Simulation summary

RPBE on rescaled r2SCAN geometries gives a free-standing 2.27 nm thick (110) film of cubic RuSi in Pm-3m, #221 (11 atomic layers) (remark: not checked against measurements) an excess energy over the bulk crystal (0 K) of 0.099 eV/atom and an excess energy per nominal surface area (0 K) of 1.42 J/m². optB88-vdW//rev-vdW-DF2 predicts that the reaction Co(acac)2(g) + CH3OH(g) → Co(s) + 4 C2H4(g) + 2 CO2(g) + HCHO(g) (acac: acetylacetonate) (remark: this method missed its lab check, putting depositions too far uphill) has an electronic reaction energy of 3.16 eV, a reaction free energy with each gas at 1 bar (200 °C) of -0.95 eV, a reaction free energy with each gas at 1 bar (300 °C) of -1.72 eV and a reaction free energy with each gas at 1 bar (400 °C) of -2.48 eV. HSE06 on r2SCAN geometries predicts that an O atom (bonded to 2 In and 1 Ga; 2.06 Å from the defect) at interstitial H (charge -1; as a hydroxyl; nearest metals Ga at 2.5 Å, Ga at 2.6 Å, In at 2.9 Å, In at 3.1 Å and Ga at 3.3 Å) in amorphous In-Ga-O with In:Ga = 1:2 (remark: such values missed their lab check; a learned potential made the glass; it may ionize in a larger cell; metals trap two of the electrons, and in HSE06 such forms are almost never as stable as charge +1) has a quadrupole coupling C_Q of ¹⁷O of 3.91 MHz. transition-state theory on r2SCAN+rVV10 gives the reaction Ti-O + H2S → Ti-SH + H-O of one molecule with one Ti-O bond in TiO<sub>2</sub> glass (at one 1.96 Å bond picked as typical, with the attacked Ti bonded to 6 O, and the leaving O to 3 Ti at angles of 99° and 102° to the bond) (remark: not checked against measurements; a learned potential made the glass; other bonds change too; may be several orders of magnitude too high; the search is unsure in glasses with a metal; the attacked bond doesn't fully break; no tunnelling or back reaction) a log10 of the rate constant in s⁻¹ (once the molecule is beside the bond, 25 °C) of 1.2 and a log10 of the rate per bond in s⁻¹ (in equilibrium with the gas at 1 bar, 25 °C) of -52.4. ωB97X-D3(BJ) predicts that the gas-phase abstraction Ti(CH3)Cl3 + NH2 → Ti(CH2)Cl3 + NH3 has a Hirshfeld charge on the Ti in the first product of 0.43 e, a N-H distance (new bond in the second product) of 1.01 Å, a N-H Mayer bond order (new bond in the second product) of 1.00 and a Hirshfeld charge on the N in the second product of -0.33 e. optB86b-vdW predicts that parallel bilayer GaSe with AbbA BccB stacking (under a vertical pressure of 1 GPa, sites lettered from the bottom, anions in capitals) (remark: not checked against measurements) has an electrostatic potential step (vacuum above minus below) of -33.0 mV, an interlayer shear mode of rigid layers of 16.8 cm-1, an interlayer breathing mode of rigid layers of 31.3 cm-1 and a mean electrostatic potential at the upper layer's atoms minus the lower's of -33.9 mV. DFT (r2SCAN) predicts that a Ga atom (bonded to 5 O; 3.36 Å from the defect) at interstitial H (charge -1; as H on metal; nearest metals Ga at 1.5 Å, Ga at 2.5 Å, Ga at 2.8 Å, Ga at 3.2 Å and Ga at 3.4 Å) in amorphous Ga2O3 (remark: such values missed their lab check; a learned potential made the glass; usually not the lowest form at this charge) has a quadrupole coupling C_Q of ⁷¹Ga of -28.3 MHz and a field-gradient asymmetry η of 0.62. hybrid DFT (HSE06) predicts that carbon incorporated on the arsenic sublattice neighboring carbon incorporated on the arsenic sublattice in CuAu-I ordered In<sub>0.5</sub>Ga<sub>0.5</sub>As (an ordered alloy, in its lowest form at each charge) (remark: not checked against measurements) has a lowest principal value of the elastic dipole (positive if it expands the crystal) (charge +2, Fermi level at the valence band top) of -6.6 eV, a middle principal value of the elastic dipole (positive if it expands the crystal) (charge +2, Fermi level at the valence band top) of -2.4 eV and a highest principal value of the elastic dipole (positive if it expands the crystal) (charge +2, Fermi level at the valence band top) of 2.8 eV. DFT (r2SCAN) predicts that Al in place of Co at the CoSi(001) (B20) / TiN(111) (Ti-terminated) coincidence interface (substituting for Co 1.0 Å from the interface plane, one solute atom per 1.15 nm², matched at 6:15 surface cells, rotated by 0°, TiN strained by 1.5% and -2.4%) (remark: not checked against measurements; an idealized interface, with no sites tried inside the TiN; r2SCAN probably overstates its magnetism; the host has moments that may be an artifact; the interface was relaxed in a higher electronic state) has a segregation energy from a substitutional site in bulk CoSi (negative if bound) of -0.47 eV. ωB97M-V//ωB97X-D3(BJ) predicts that the gas-phase protolysis Ti(CH<sub>3</sub>CH(CH<sub>3</sub>)O)4 + HCl → Ti(CH<sub>3</sub>CH(CH<sub>3</sub>)O)3Cl + CH<sub>3</sub>CH(CH<sub>3</sub>)OH has a Eckart tunneling factor at the highest transition state (100 °C) of 1, a Eckart tunneling factor at the highest transition state (200 °C) of 1, a Eckart tunneling factor at the highest transition state (300 °C) of 1 and a Eckart tunneling factor at the highest transition state (400 °C) of 1. HSE06-D3(BJ)//r2SCAN+rVV10 with a ωB97M-V cluster correction gives the reaction Ge-O-H* + SiH(NMe2)3 → Ge-O-SiH(NMe2)2* + HNMe2 (next cycle's ligand exchange; following O-H* + GeCl4 → O-GeCl3* + HCl and then O-GeCl3* + H2O → O-GeCl2(OH)* + HCl and then O-GeCl2(OH)* + H2O → O-GeCl(OH)2* + HCl and then O-GeCl(OH)2* + H2O → O-Ge(OH)3* + HCl; the grafted Ge is bonded to one O of the surface) on α-cristobalite SiO<sub>2</sub>(101) surface with 4.9 single silanol groups/nm² (1.63 nm² cell) (remark: r2SCAN+rVV10 missed its lab check on barriers; a higher saddle may lie on the way; a lower path may exist) an activation barrier (from the adsorbed state) of 0.70 eV, a transition-state energy (relative to the separated reactants) of -0.51 eV, a reverse barrier (from the adsorbed products) of 1.09 eV and an overall barrier (largest rise from any state to a later one, desorption included) of 0.70 eV. r2SCAN+rVV10 gives a 6-layer stack of BN in Ab Bc Ca Bc Ab Bc stacking (sites lettered from the bottom, anions in capitals) (remark: not checked against measurements) a share of the valence band maximum on layer 6 from the bottom of 0.00 %, a conduction band minimum relative to the vacuum above (at M) of -1.250 eV, a share of the conduction band minimum on layer 1 from the bottom of 5 %, a share of the conduction band minimum on layer 2 from the bottom of 16 %, a share of the conduction band minimum on layer 3 from the bottom of 49 % and a share of the conduction band minimum on layer 4 from the bottom of 20 %.